1. wurtzite GaN, nitrogen antisite on the gallium site (N_Ga), net spin moment: 1 μB for charge -1, 2 μB for charge -2: r²SCAN (remark: the spin is unsure; such values missed their lab check) photoluminescence linewidth at 0 K for recombination of a valence-band hole with the defect in charge state -2 0.39 eV
2. clean Cu2O(111), ligand transfer O* + SF4 → O-SF3* + F*, which hands F to a top Cu atom (originally bonded to 1 O), 1.24 nm² slab cell: transition-state theory on r2SCAN+rVV10 (remark: not checked against measurements; a barrierless path may exist; much of the barrier may be the way back from a partly reacted state) log10 of the rate in s⁻¹ at which a free site reacts over the barrier with the gas at 1 Torr, 250 °C 4.5, log10 of the rate in s⁻¹ at which a free site reacts over the barrier with the gas at 1 Torr, 350 °C 4.1, log10(k/s⁻¹) from the adsorbed state at 150 °C 5.3, log10(k/s⁻¹) from the adsorbed state at 250 °C 6.7, log10(k/s⁻¹) from the adsorbed state at 350 °C 7.7
3. NH2/OH/NH-terminated amorphous Si2N2O (1.7, 3.4 and 3.4 groups/nm², respectively), reaction O-H* + PH3 → O-PH2* + H2, in-plane cell area 1.18 nm²: r2SCAN+rVV10 (remark: this method missed its lab check on barriers; its edge-sharing tetrahedra may be unusually reactive; one patch of a glass that a learned potential made; the slab has a lower form) E_TS − E_IS, with the adsorbed state as initial state (IS) 2.69 eV, ΔE_TS (vs. separated reactants) 2.35 eV
4. wurtzite AlN (No. 186), arsenic incorporated on the nitrogen sublattice (As_N), 1e20 neutral defects per cm³ at 300 K, in the relaxation time approximation: HSE06 (partly with r2SCAN force constants) + T-matrix and Boltzmann transport (remark: the same calculation in r2SCAN missed its lab check) frequency at which the cumulative κ_L reaches 50% of its total 3.9 THz, mean free path below which phonons carry 50% of the heat 130 nm
5. the gas-phase dissociative ionization e⁻ + InMe3(CO) → InMe3⁺ + CO + 2 e⁻: B2GP-PLYP-D3(BJ)//ωB97X-D3(BJ) (remark: not checked against measurements) thermochemical reaction threshold ΔE(0 K) 8.15 eV
6. gadolinium-doped wurtzite Al0.75Sc0.25N (2.08% of cation sites), zero stress, one Al35Sc12GdN48 special quasirandom structure (SQS): r2SCAN+rVV10 effective coordination number (ECN) of Al 4.0, average bond distance of Al to its bonded neighbors 1.904 Å, effective coordination number (ECN) of Sc 4.0, average bond distance of Sc to its bonded neighbors 2.075 Å, effective coordination number (ECN) of Gd 4.0, average bond distance of Gd to its bonded neighbors 2.214 Å
7. tetragonal HfO2 in P42/nmc with Gd at 6.25% and Si at 3.12% of the cation sites and O vacancies at 1.56% of the O sites for charge neutrality, zero stress, one Hf29Gd2SiO63 special quasirandom structure (SQS): HSE06 on r2SCAN+rVV10 geometries (remark: the same calculation in r2SCAN+rVV10 missed its lab check; the tetragonal cell is distorted, and is tetragonal only on average) relative energy (polar Pca2_1 phase = 0) -13.4 meV per formula unit
8. the gas-phase dissociative electron attachment e⁻ + GeH2(thf) → GeH(thf) + H⁻, thf: tetrahydrofuran: r2SCAN-D4//ωB97X-D3(BJ) (remark: not checked against measurements) thermochemical reaction threshold ΔE(0 K) 2.26 eV
9. SiMe3Cl adsorbed on fluorinated bixbyite In2O3(111), with 3.4 bridging F per nm², not dissociated, surface concentration 0.56E14 cm-2: ωB97M-V//r2SCAN+rVV10 (remark: not checked against measurements; at best metastable, as a reacted form is lower in r2SCAN+rVV10) adsorption energy, defined as E(adsorbate/surface) − E(surface) − E(free adsorbate) -0.95 eV
10. decomposition of surface-bound HN(CH3)2 to surface-bound N(CH3)2 and hydrogen adatom on Mo(111): harmonic transition-state theory on optB88-vdW//rev-vdW-DF2 (remark: the same calculation in rev-vdW-DF2 missed its lab check on barriers) log10 of the forward rate constant in s⁻¹ at 200 °C 6.7, log10 of the forward rate constant in s⁻¹ at 300 °C 7.9, log10 of the forward rate constant in s⁻¹ at 400 °C 8.7, log10 of the backward rate constant in site⁻¹ s⁻¹ at 300 °C and unit coverages 1.5, log10 of the probability of reaction per surface impingement from the gas at 300 °C 0.0
11. vacuum-separated HfO2 (111) slab containing 4 cation planes and constructed from the non-centrosymmetric orthorhombic structure (space group Pca2_1), polarization along the c axis, (1×2) surface cell, 1 O²⁻ added to the positive side and 1 removed from the negative side per 90 Å²: one-shot HSE06 on r2SCAN+rVV10 orbitals and geometries (remark: not checked against measurements) surface energy γ (mean of both faces) 1.3 J m-2, energy above the bulk monoclinic (P21/c) polymorph 525.9 meV per cation, energy of the parent bulk crystal relative to the bulk monoclinic (P21/c) phase 71.9 meV per cation, surface charge-pair formation energy E_f with respect to the clean film (per pair, negative when favoured) -0.326 eV, shift in bulk-based ionization potential from the bare-slab value (averaged over both surfaces) 0.06 eV
12. gas-phase dissociative ionization e⁻ + InMe(SMe) → InMe⁺ + SMe + 2 e⁻: B2GP-PLYP-D3(BJ)//ωB97X-D3(BJ) (remark: not checked against measurements) thermochemical reaction threshold ΔE(0 K) 8.87 eV
13. gas-phase dissociative electron attachment e⁻ + Ru(EtCp)Me → Ru(EtCp)⁻ + CH3: B2GP-PLYP-D3(BJ)//ωB97X-D3(BJ) (remark: not checked against measurements; a ground state's spin is unsure) thermochemical reaction threshold ΔE(0 K) 2.52 eV
14. amorphous Ga-Zn oxide (Ga:Zn = 1:5), Ga atom (neighbours O at 1.82, 1.84, 1.88 and 1.89 Å; nearest metal Zn at 3.05 Å; 2.28 Å from the defect) at interstitial H (charge +1; as a hydroxyl; nearest metals Ga at 2.3 Å, Zn at 2.6 Å, Ga at 2.7 Å, Zn at 2.9 Å and Zn at 3.1 Å): r²SCAN (remark: such values missed their lab check; a learned potential made the glass) ⁷¹Ga C_Q 17.7 MHz, EFG tensor asymmetry 0.41
15. Ta(110) with Zn in a quarter of its top layer: r2SCAN+rVV10 (remark: the added element's arrangement is assumed) vacuum work function 4.5 eV
16. decomposition of surface-bound CH3C(CH)NC(CH3)(O)NC(CH2)CH2 to surface-bound CH3C(CH)NC(CH3)NC(CH2)CH2 and oxygen adatom on Cu(111): harmonic transition-state theory on rev-vdW-DF2 (remark: this method missed its lab check on barriers) log10 of the forward rate constant in s⁻¹ at 200 °C 9.7, log10 of the forward rate constant in s⁻¹ at 300 °C 10.3, log10 of the forward rate constant in s⁻¹ at 400 °C 10.7, log10 of the backward rate constant in site⁻¹ s⁻¹ at 300 °C and unit coverages 4.1
17. OH on the bare (111) surface of bixbyite Y2O3, not dissociated, surface concentration 0.52E14 cm-2: HSE06-D3//r2SCAN+rVV10 (remark: not checked against measurements) adsorption energy, defined as E(adsorbate/surface) − E(surface) − E(free adsorbate) -2.22 eV
18. GaInO4Zn (No. 10), interstitial hydrogen adjacent to tin incorporated on the gallium sublattice (H_i–Sn_Ga), cation-ordered structure, total magnetic moment 1 μB for q = +1 and 0 μB for q = 0, metastable configuration at q = +1: r²SCAN (remark: one charge is never the lowest (negative U); the pair isn't bound at some charges; the carrier changes its orbital on the way; such barriers missed their lab check, and real ones can be far lower) classical electron-capture energy barrier from the crossing of the configuration-coordinate curves, initial charge +1 0.01 eV, Marcus activation energy for electron capture by the defect in charge state +1 0.04 eV, activation barrier for capture of a hole at charge 0, Marcus model 0.07 eV
19. 3C-SiC (F-43m, cubic), Mn substituting for C, defect charge +2, spin moment 3 μ$_{B}$, off-center Mn in a vacancy-interstitial-like configuration: GGA-PBEsol (remark: from a small supercell, whose images affect the defect strongly) d(Mn–Si) for the 7th closest Si atom among the neighbours of Mn and of its initial site 3.53 Å, longitudinal spring constant between manganese and its 7th nearest silicon atom among the neighbors of its relaxed and initial positions -1.2 eV/Å²
20. LiO3Ta (No. 161), LiNbO3-type structure, in hydrostatic tension: r²SCAN volumetric strain at 0.8% mean normal strain 2.4 %, volumetric strain at 2% mean normal strain 6.1 %, volumetric strain at 4% mean normal strain 12.5 %, volumetric strain at 4.5% mean normal strain 14.1 %, volumetric strain at 5% mean normal strain 15.7 %, volumetric strain at 5.4% mean normal strain 17.0 %
21. SiO2 on Si(001) under 1.5% biaxial tension, Si atom (bonded to 3 O at 1.64 to 1.65 Å and 1 Si at 2.42 Å; 1.5 Å from the defect's centre; 1.3 Å into the amorphous SiO2 from the interface) at an O vacancy (charge 0; 2.6 Å into the amorphous SiO2 from the interface) in a stack: PBEsol ΔSCF on HSE06 geometries (remark: atoms' shifts narrowly missed their lab check; one small model of the interface; the frozen core made Si's shifts 12% too large in test molecules) Si 2p CLS vs. the same atom with the defect absent -0.60 eV, contribution of initial-state effects to the silicon 2p XPS shift compared with the same atom without the defect -0.18 eV, core-hole screening contribution to the Si 2p shift with respect to the same atom in the absence of the defect -0.42 eV
22. Ge(100)-(2×1), with one OH and one H on each dimer, and every OH on the same side of the row, band of the bend of GeH bonded to three Ge (2 modes per cell) at the reacting site before the step O-H* + Hf(NMe2)4 → O-Hf(NMe2)3* + HNMe2, 1.3 nm² cell: rev-vdW-DF2 intensity-weighted band center in the harmonic approximation 509 cm-1
23. *CHCHCCHCH + *O → *CHCHCCHC + *OH on Ni(111): optB88-vdW//rev-vdW-DF2 (remark: the same calculation in rev-vdW-DF2 missed its lab check) ΔE‡ from the separately adsorbed reactants 1.57 eV
24. phosphorus-doped oxide (PSG) with 1 P per 8 Si (Si32P4O74 cell), reaction Si-O + H2O → Si-OH + H-O of one molecule with one Si-O bond, single 1.62 Å bond picked for low TS energy, attacked Si 4-fold coordinated by O, leaving O 2-fold coordinated by Si, bond angle at that O 132°: r2SCAN+rVV10 (remark: this method missed its lab check on reaction energies; the glass is a bond-switching model) G(products) − G(reactants) at 25 °C with each gas at 1 bar 0.10 eV, G(products) − G(reactants) at 400 °C with each gas at 1 bar 0.71 eV, G(products) − G(reactants) at 900 °C with each gas at 1 bar 1.48 eV